Calculated properties

Calculations on MgMnO<sub>2</sub> (R-3m) (double counting: following, kelvin: 600) with PBEsol+DMFT at 600 K, paramagnetic yield a computed energy gap of the paramagnetic state from dynamical mean-field theory of 3.9 eV, a largest long-lived local moment along one axis in paramagnetic DMFT of 4.8 μ_B and a maximum root-mean-square z component of the instantaneous local moment in DMFT of 4.86 μ_B.
With r2SCAN meta-GGA, we obtain for Zn(SCN)<sub>2</sub> (I-4) a formation enthalpy of 0.00 eV/atom.